DFT results

optB88-vdW//rev-vdW-DF2 predicts that the reaction Mo(CH2CHCH2)Cp(CO)2* → Mo(cyclo[CCHCHCHCH])(CH2CHCH2)(CO)2* + H* on Mo(110) precovered with 2.9 CH2CHCH2 per nm² (1.75 nm² cell) (remark: the same calculation in rev-vdW-DF2 missed its lab check on clean surfaces' barriers; the layer rearranges into a higher form than its reference, and a lower one may exist; the search may have missed a lower arrangement of the layer) has a transition-state energy relative to the gas-phase reactant of -1.36 eV and an ETS(covered) − ETS(clean), both relative to the gas phase of 2.44 eV.
RPBE//rev-vdW-DF2 predicts that the reaction Rh(cod)(Cp)* → Rh(cyclo[CH2CH2CHCHCH2CHCHCH])(Cp)* + H* on Rh(111) precovered with 5.7 NH per nm² (1.57 nm² cell, cod: 1,5-cyclooctadiene) has a transition-state energy relative to the gas-phase reactant of 2.19 eV.
optB88-vdW//rev-vdW-DF2 gives the reaction Ru(cymene)(chd)* → Ru(cyclo[C(CH(CH3)2)CHCHC(CH2)CHCH])(chd)* + H* on Ru(0001) precovered with 5.0 H per nm² (1.59 nm² cell, chd: 1,3-cyclohexadiene, cymene: p-cymene) (remark: the same calculation in rev-vdW-DF2 missed its lab check on clean surfaces' barriers; the search may have missed a lower arrangement of the layer; any barrier to entering the layer is left out) a transition-state energy relative to the gas-phase reactant of -1.25 eV.